Simulation summary

rev-vdW-DF2 run on amorphous Al2O3 with 7.2 OH per nm², band of the bend of OH bonded to Al (the lower in wavenumber of 2 such; one mode per cell), 1.1 nm² cell (remark: not checked against measurements; one small patch, and a learned potential made the glass; less sure, as it couples to atoms that were held) finished: IR band intensity per simulation cell (electric field along the surface normal) = 16 km/mol
rev-vdW-DF2 run on clean Si(001)-(2×1) surface, band of the bend of SiH bonded to C and two Si (mixed with the C-Si stretch of SiH2 bonded to C and Si; skeletal bend at C bonded to four Si; the 2nd highest in wavenumber of 3 such; one mode per cell) at the reacting site after the step Si2H6(g) → Si2H5* + H* (at the two atoms of one dimer (bare Si and bare C)), 2.4 nm² per periodic cell (remark: not checked against measurements; the product may have lower forms) finished: IR band intensity per simulation cell (electric field along the surface normal) = 0.2 km/mol
rev-vdW-DF2 run on Q³ α-cristobalite SiO₂(101) surface (4.9 SiOH nm⁻²), band of the wag of SiH2 bonded to I and O (mixed with the bend of OH bonded to Si; one mode per cell) at the reacting site after the step O-H* + SiH2I2 → O-SiH2I* + HI, 1.6 nm² per periodic cell (remark: not checked against measurements; the product may have lower forms) finished: IR band intensity per simulation cell (electric field along the surface normal) = 63 km/mol
r2SCAN+rVV10 run on β-Si₃N₄(0001) with NH₂ and NH coverages of 6.0 and 6.0 nm⁻², band of the Si-N stretch of NH2 bonded to Si (mixed with the bend of CH bonded to two C and Hf; motion of the slab's own bonds; one mode per cell) at the reacting site after the step N-H* + Hf(MeCp)2Me(OMe) → N-Hf(MeCp)2(OMe)* + CH4, 1.5 nm² per periodic cell (remark: not checked against measurements; the product may have lower forms) finished: IR band intensity per simulation cell (electric field along the surface normal) = 0.1 km/mol
PBEsol run on AlN(10-10), with one F on each top Al and one H on each top N, band of the Al-F stretch of F bonded to Al (one mode per cell), 0.9 nm² per periodic cell (remark: not checked against measurements) finished: IR band intensity per simulation cell (electric field along the surface normal) = 170 km/mol
rev-vdW-DF2 run on clean Ge(001)-2×1, band of the Ge-Si stretch of SiH2 bonded to Ge and Si (one mode per cell) at the reacting site after the step Si2H6(g) → Si2H5* + H* (at neighbouring atoms of two dimers in one row (bare Ge and bare Ge)), 2.6 nm² cell (remark: not checked against measurements; the product may have lower forms) finished: IR band intensity per simulation cell (electric field along the surface normal) = 0.1 km/mol
PBEsol run on hydroxylated m-HfO₂(-111) (2.3 terminal OH and 2.3 μ-OH per nm²), band of the antisymmetric Hf-O stretch of O bonded to three Hf (mixed with the skeletal bend at Hf bonded to seven O; one mode per cell) at the reacting site after the step O-H* + HfI4 → O-HfI3* + HI, 1.3 nm² per periodic cell (remark: not checked against measurements; the product may have lower forms) finished: IR band intensity per simulation cell (electric field along the surface normal) = 130 km/mol